Computed values

HSE06 gives tetragonal HfTaInAl (space group P4mm) (remark: without LO-TO splitting) a maximum zone-center phonon frequency (no LO-TO splitting) of 324 cm-1.